DFT results

- Cs2CuBrCl6 [I4/mmm]: PET-OMAD-S (machine-learned potential) bulk elastic modulus 15 GPa
- As<sub>4</sub>Nb<sub>5</sub> [I4/m], chromium at the niobium position (Cr<sub>Nb</sub>) (12-fold site), 1-in-15 replacement: BEEF-vdW average DOS within approximately ±0.4 eV of the Fermi level 0.463 states/eV per atom
- Al<sub>3</sub>Hf<sub>2</sub>Ir [R-3m], neutral antisite hafnium on the iridium sublattice (Hf<sub>Ir</sub>), cell size N<sub>atoms</sub> = 24: HSE06 average DOS within approximately ±0.4 eV of the Fermi level 0.512 states/eV per atom
- Cd<sub>3</sub>Se<sub>2</sub>Te<sub>3</sub>Zn<sub>2</sub> [R3m], (11-20) surface plane, 4.4 Å thick layer: r²SCAN calculated E<sub>g</sub>^dir 2.418 eV
- OS<sub>2</sub>Yb<sub>2</sub> [P2<sub>1</sub>/c], (010) surface plane, 10.0 Å thick layer: HSE06 (remark: 4f levels left out) ionisation energy 6.46 eV
- CaO<sub>4</sub>Pt<sub>2</sub> [P4<sub>2</sub>/mmc]: HSE03 average DOS within approximately ±0.4 eV of the Fermi level 0.498 states/eV per atom
- RuSn<sub>3</sub>Sr [I4mm]: PET-OMat-S (machine-learned potential) cell volume per atom 26.7 Å^3/atom
- GaInN<sub>8</sub>Sc<sub>6</sub> [C2]: PBEsol formation energy -1.53 eV/atom